| formula | space group | system | experimental value | functional | result |
|---|---|---|---|---|---|
| ordered Ta0.4Nb0.6N | #166 | - | - | PET-OMat-S (machine-learned potential) | G_H 67.49 GPa; modulus of elasticity (Hill average) 187.4 GPa; elastic stiffness coefficient c11 376.5 GPa; elastic stiffness coefficient c12 216.6 GPa; elastic stiffness coefficient c13 258.1 GPa; elastic stiffness coefficient c33 300.3 GPa |
| Mn2STe | Cm | - | - | PET-OMat-S (machine-learned potential) | G_H 10.77 GPa; modulus of elasticity (Hill average) 29.41 GPa; polycrystalline Poisson's ratio ν (Hill average) 0.366; v_L (polycrystal) 3.484 km/s; polycrystalline shear wave velocity 1.604 km/s; θ_D from elastic constants 179.9 K |
| ordered Sn0.5Ge0.5S0.5Se0.5 | #156 | - | - | SevenNet-l3i5 (machine-learned potential) | G_H 6.71 GPa; modulus of elasticity (Hill average) 18.77 GPa; elastic stiffness coefficient c11 51.37 GPa; elastic stiffness coefficient c12 41.46 GPa; elastic stiffness coefficient c13 25.40 GPa; elastic stiffness coefficient c33 26.32 GPa |
| ordered In0.5Ga0.5Sb | #166 | - | - | PET-MAD-S 1.6 (machine-learned potential) | G_H 22.92 GPa; modulus of elasticity (Hill average) 60.15 GPa; elastic stiffness coefficient c11 81.66 GPa; elastic stiffness coefficient c12 32.25 GPa; elastic stiffness coefficient c13 45.93 GPa; elastic stiffness coefficient c33 69.02 GPa |
| Ba2TaTiO6 | Fm-3m | - | - | MACE-MPA-0 (machine-learned potential) | G_H 86.85 GPa; modulus of elasticity (Hill average) 219.2 GPa; elastic stiffness coefficient c11 261.1 GPa; elastic stiffness coefficient c12 99.72 GPa; elastic stiffness coefficient c44 91.23 GPa; polycrystalline Poisson's ratio ν (Hill average) 0.262 |
| 4H-germanium | - | - | Ge (Fd-3m): shear modulus = 52 GPa (300 K), Young's modulus = 138 GPa | Tersoff (force field) | G_H 58.07 GPa; modulus of elasticity (Hill average) 138.8 GPa; elastic stiffness coefficient c11 156.7 GPa; elastic stiffness coefficient c12 39.43 GPa; elastic stiffness coefficient c13 31.25 GPa; elastic stiffness coefficient c33 164.9 GPa |
| BiSbSeTe2 | #160 | - | - | optB88-vdW | G_H 18.31 GPa; modulus of elasticity (Hill average) 45.71 GPa; elastic stiffness coefficient c11 71.40 GPa; elastic stiffness coefficient c12 18.29 GPa; elastic stiffness coefficient c13 19.33 GPa |
| Cs4BiVCl12 | #166 | - | - | MACE-MPA-0 (machine-learned potential) | G_H 4.30 GPa; modulus of elasticity (Hill average) 10.07 GPa; elastic stiffness coefficient c11 15.70 GPa; elastic stiffness coefficient c12 3.97 GPa; elastic stiffness coefficient c13 2.35 GPa; elastic stiffness coefficient c33 4.96 GPa |
| InAl2Bi3 | #156 | same cell size and shape as InAl2Sb3 | - | PET-OMat-S (machine-learned potential) | G_H 16.16 GPa; modulus of elasticity (Hill average) 44.23 GPa; elastic stiffness coefficient c11 80.28 GPa; elastic stiffness coefficient c12 45.06 GPa; elastic stiffness coefficient c13 40.89 GPa; elastic stiffness coefficient c33 91.40 GPa |
| Ba2TiPbO6 | #38 | - | - | MACE-MPA-0 (machine-learned potential) | G_H 48.27 GPa; modulus of elasticity (Hill average) 121.6 GPa; polycrystalline Poisson's ratio ν (Hill average) 0.259; v_L (polycrystal) 4.674 km/s; polycrystalline shear wave velocity 2.665 km/s; θ_D from elastic constants 355.3 K |
| InGaS2 | P63mc | - | - | PET-OMat-S+D3(BJ) (machine-learned potential) | G_H 16.31 GPa; modulus of elasticity (Hill average) 41.80 GPa; elastic stiffness coefficient c11 81.09 GPa; elastic stiffness coefficient c12 26.79 GPa; elastic stiffness coefficient c13 12.29 GPa; elastic stiffness coefficient c33 42.16 GPa |
| Fe2PtNi | #47 | - | - | MACE-MPA-0 (machine-learned potential) | G_H 78.46 GPa; modulus of elasticity (Hill average) 206.8 GPa; polycrystalline Poisson's ratio ν (Hill average) 0.318; v_L (polycrystal) 4.990 km/s; polycrystalline shear wave velocity 2.580 km/s; θ_D from elastic constants 366.9 K |